Computed values

When monoclinic CoGeSTe (Cm) is calculated with r2SCAN, the volume per atom is 19.7 Å3/atom.
When orthorhombic Mo₂Si₃V (Amm2) is calculated with r2SCAN, the volume per atom is 13.7 Å3/atom.